Simulation summary

Within revPBE, a neutral vacancy on the N sublattice (VN) (site 4 of 4) in α-Ge3N4 (28-atom supercell, Ge-rich conditions) (remark: doubtful: it includes the strain energy of another functional's geometry) is found to have a formation energy E_f of 2.40 eV. A neutral Ga interstitial in Ga2TeSe (P63mc) (32-atom cell, from the pure elements) was studied in PBE+D3 (remark: doubtful: it includes the strain energy of another functional's geometry), where its formation energy E_f equals 1.17 eV. A neutral Si-on-Ta antisite (10-fold site) in Ta3GeSi5 (C2) (27-atom cell, from the pure elements) was studied in rev-vdW-DF2 (remark: doubtful: it includes the strain energy of another functional's geometry), where its formation energy E_f equals 4.03 eV. A neutral Li interstitial in InGa2AlO6 (Cm) (30-atom cell, from the pure elements) was studied in SevenNet-0+D3(BJ) (machine-learned potential), where its formation energy E_f equals -0.80 eV.